Simulation summary

formula & space group & system & experiment & method & formation energy per atom [eV/atom] \\
\hline
Mg(BF₄)F & C2/c & - & - & r²SCAN+rVV10 & -3.42 \\
Y₁₆TiMo₁₅O₄₈ & P-1 & - & - & r²SCAN & -2.85 \\
Ga4Al4Zr32CN24 & P-6m2 & no spin & - & r²SCAN & -1.56 \\
Th₂HgPb₅ & Pbam & - & - & r²SCAN & -0.34 \\
ZrSnO₄ & C2/c & - & - & r²SCAN+rVV10 & -2.82 \\
Y₁₆Bi₁₅CuO₄₈ & P1 & - & - & r²SCAN & -2.50 \\
Cd₁₅RhO₈Te₈ & C2 & - & - & r²SCAN & -0.72 \\
Zr₃WN₆ & Iba2 & - & - & r²SCANh & -1.40 \\
Cd₂Zn₂TeSe₃ & C2 & - & - & r²SCAN+rVV10 & -0.70 \\
BaNi₅B₂ & Immm & - & - & r²SCAN & -0.12 \\
Sc₂MnNi₃ & R-3m & - & - & r²SCAN & -0.43 \\
uranium dodecaboride (UB₁₂) & Fm-3m & - & formation enthalpy = -433.2 kJ/mol (298 K) & r²SCAN+rVV10 & -0.28 \\
Ag₁₆Ta₁₅TcO₄₈ & P1 & - & - & r²SCAN & -2.16 \\
Ta₄C₃N & Pm-3m & - & - & r²SCAN & -0.77 \\
GeSi7 & I213 & - & - & r²SCAN & 0.01 \\
PrPt3P & P4/nmm & - & - & r²SCAN & -1.09 \\
LaIrO4 & P21/c & - & - & r²SCAN & -1.95 \\
Ga₆S₇ & P2₁/m & - & - & r²SCAN+rVV10 & -0.63 \\
ilmenite NaBiO3 & R-3 & - & - & r²SCAN+rVV10 & -1.33 \\
ZnSc8In4O18 & P3 & no spin & - & r²SCAN & -2.91 \\
HfZrN & Pmn21 & - & - & r²SCAN & -1.38 \\
Co2GaGe & Fm-3m & - & - & r²SCAN & -0.06 \\
CrMnCoSi & F-43m & - & - & r²SCAN & -0.24 \\
Na₂OsO₅ & Cc & - & - & r²SCAN & -1.41 \\